Simulation summary

With r2SCAN+rVV10 with HSE06 band edges, we obtain for Fm-3m BaSe(100) on Cmcm Ca3VN3(100) a ΔEv (film relative to the substrate) of -1.49 eV and a ΔEc (film relative to the substrate) of -0.729 eV.